Calculated properties

Cd<sub>3</sub>O<sub>2</sub>Cl<sub>2</sub>(001) surface in P2<sub>1</sub>/c, no. 14, film 8.9 angstroms in thickness by PBEsol => surface energy 0.6 J/m2
Ti<sub>2</sub>Ga<sub>3</sub>(100) surface in P4/m, no. 83, film 15.5 angstroms in thickness by HSE06 (remark: doubtful: it includes the strain energy of another functional's geometry) => surface energy 1.7 J/m2
Si<sub>4</sub>C(11-20) surface in R-3m, no. 166, film 3.5 angstroms in thickness by PET-OMAD-S (machine-learned potential) => surface energy 0.9 J/m2
LuScO<sub>2</sub>(11-20) surface in R-3m, no. 166, film 8.6 angstroms in thickness by r2SCAN => surface energy 1.2 J/m2
Nb<sub>2</sub>IrPd(110) surface in P4/mmm, no. 123, film 6.0 angstroms in thickness by r2SCAN => surface energy 2.4 J/m2
CsScS<sub>2</sub>(11-20) surface in R3m, no. 160, film 13.4 angstroms in thickness by HSE06 => surface energy 0.3 J/m2
CoSi(010) surface in P2<sub>1</sub>/c, no. 14, film 8.7 angstroms in thickness by OFR2 (remark: doubtful: it includes the strain energy of another functional's geometry) => surface energy 2.1 J/m2
Ru-Ir-Ni-Al compound Ru4IrNiAl4 in P4mm, (110) surface, 8.3 Å slab by PBEsol => surface energy 2.4 J/m2